First-principles data

* H6LiMnTl2 (#164): DFT-LDA orbital moment of the most magnetic element 0.002 μB, Poisson's ratio (Hill average) 0.291, longitudinal speed of sound in a polycrystal 2.389 km/s, transverse speed of sound in a polycrystal 1.296 km/s, elastic Debye temperature 195.0 K